{"formula": "orthorhombic copper indium telluride", "sg": "Pmn2₁", "xc": "r²SCAN+rVV10", "states at the Fermi level per eV per atom of its element (Cu 3d)": 0.008, "states at the Fermi level per eV per atom of its element (In 5s)": 0.00, "states at the Fermi level per eV per atom of its element (In 5p)": 0.00, "states at the Fermi level per eV per atom of its element (Te 5s)": 0.00, "states at the Fermi level per eV per atom of its element (Te 5p)": 0.008}
{"formula": "orthorhombic Ag₂SrGeSe₄", "sg": "Pmn2₁", "xc": "r²SCAN+rVV10", "distance to the next valence band [eV]": 0.35}